DFT results

BaCl2N6Sr (space group Pm) by B3LYP+SOC => calculated E_gap 5.79 eV
CuO3Se (space group P-1), at 8 GPa by GW (G₀W₀@HSE06) (remark: not the ground state) => calculated E_gap 4.25 eV; vs observed: CuO3Se (phase not stated) at ambient pressure: band gap = 3.9 eV
C2CuGeHf4 (space group P-6m2) by r2SCAN => calculated E_gap 0.00 eV
L12 InPt3 (space group Pm-3m), +1.6% biaxial strain in the (111) plane by HISS => calculated E_gap 0.00 eV; vs observed: unstrained InPt3 (Cu3Au type, Pm-3m): band gap = 0 eV (a metal, no gap)
Ca4O5Zn (space group I4), +5.4% shear strain between [001] and [110] by HISS => calculated E_gap 5.83 eV
Mg3ZnO4 (space group I4/mmm) by DD-PBE0 => calculated E_gap 5.58 eV
Ge8Si5Sn3 (space group R3m) by HSE06 => calculated E_gap 0.32 eV
wolframite InO4Ta, -1% biaxial strain in the (001) plane by HSE06 => calculated E_gap 5.41 eV
AgGa3As2Se2 (space group P-4m2), +2.4% biaxial strain in the (110) plane by LDA => calculated E_gap 0.00 eV
O4WZn2 (space group C2/c) by PBEsol => calculated E_gap 1.17 eV
CuV3 (space group Pm-3n) by r2SCAN => calculated E_gap 0.00 eV
Sc3Co2Ni (space group P4/mmm) by LDA => calculated E_gap 0.00 eV
ClCsO6Ti (space group P312) by QSGW => calculated E_gap 4.67 eV
Sr2IrPtCN (space group F222) by HSE06 => calculated E_gap 0.00 eV
IrO4Rb4 (space group C2/m) by HSE06 => calculated E_gap 2.25 eV
NTa2Ti (space group P4/nmm) by SCAN+rVV10 => calculated E_gap 0.00 eV
CoGa4Ge4Ni3 (space group I-42m) by HSE06 => calculated E_gap 0.00 eV
Al3Ni2 (space group Immm), -2% biaxial strain in the (100) plane by HSE06 (remark: doubtful: it relaxed to a cell whose proportions differ from the given one's by over 8%) => calculated E_gap 0.00 eV
PtS4Sn (space group P3m1), 1 + 1 superlattice by B3LYP => calculated E_gap 1.98 eV
As2Cr3O2Sr2 (space group I-4m2), at 4 GPa by mBEEF => calculated E_gap 0.00 eV
CrMn2Pt (space group P4/mmm) by HSE06 (remark: doubtful) => calculated E_gap 0.00 eV
GeK3Se3 (space group C2/m), -3.6% biaxial strain in the (010) plane, other dimensions held by GLLB-SC => calculated E_gap 3.38 eV
In2PSb (space group Cm) by r2SCANh => calculated E_gap 0.47 eV
Au2BaP4 (space group Immm), on the lattice of BaNi2P4 by HSE06 => calculated E_gap 0.00 eV